IrSn2 (111) (space group No. 225), Sn-terminated, with Ir beneath
functional: DFT (r2SCAN)
tensile surface stress averaged over directions: 1.5 N/m

rhombohedral Al4C3 (space group R-3m), (0001) surface, ending in Al over C
functional: DFT (r2SCAN)
tensile surface stress averaged over directions: 2.6 N/m

Cu2AuPS4 (001) (space group No. 121), terminated by a half-occupied layer of Cu, with 2 S beneath
functional: DFT (r2SCAN)
tensile surface stress averaged over directions: -0.1 N/m

Ta6S (01-1) (space group No. 2), Ta-terminated, with Ta and TaS beneath
functional: DFT (r2SCAN)
tensile surface stress averaged over directions: 1.1 N/m

Ca3NiAg (10-1) (space group No. 11), CaAg-terminated, with Ca beneath
functional: DFT (r2SCAN)
tensile surface stress averaged over directions: -0.1 N/m

Zr2InC MAX phase (10-10), terminated by In (out of Zr2In), with 2 Zr (out of Zr2In) and 2 C beneath
functional: DFT (r2SCAN)
tensile surface stress averaged over directions: 1.5 N/m

Ag2HgSnTe4 (space group I-42m), (001) surface, ending in half a plane of Ag over 2 Te
functional: r2SCAN+rVV10
tensile surface stress averaged over directions: 0.4 N/m

C15 CaNi2 (100) (space group No. 227), terminated by a half-occupied layer of Ni, with Ca beneath
functional: DFT (r2SCAN)
tensile surface stress averaged over directions: 1.9 N/m

DyCuAs2 (001) (space group No. 129), terminated by a half-occupied layer of As, with Dy beneath
functional: DFT (r2SCAN)
tensile surface stress averaged over directions: -0.2 N/m

Co4Ga3Ge (001) (space group No. 123), terminated by a half-occupied layer of Ge, with Co beneath
functional: DFT (r2SCAN)
tensile surface stress averaged over directions: 2.6 N/m

ordered Mg0.5Zn0.5Se (100) (space group No. 31), MgZnSe2-terminated, with MgZnSe2 beneath
functional: r2SCAN+rVV10
tensile surface stress averaged over directions: 0.3 N/m

pyrite-type ZnSe2 (110) (space group No. 205), Se-terminated, with Zn2Se2 beneath
functional: DFT (r2SCAN)
tensile surface stress averaged over directions: 1.1 N/m

Ag6CoF12 (11-20) (space group No. 148), Ag-terminated, with F beneath
functional: DFT (r2SCAN)
tensile surface stress averaged over directions: 0.4 N/m

Cu3Si (space group Pmmn), (001) surface, ending in 2 Cu over Si
functional: DFT (r2SCAN)
tensile surface stress averaged over directions: 1.3 N/m

AgCu2SbS4 (space group I-42m), (101) surface, ending in half a plane of Ag over S
functional: DFT (r2SCAN)
tensile surface stress averaged over directions: -0.5 N/m

Y3Ag2Al7 (10-11) (space group No. 166), terminated by a half-occupied layer of Y, with Al beneath
functional: DFT (r2SCAN)
tensile surface stress averaged over directions: 1.3 N/m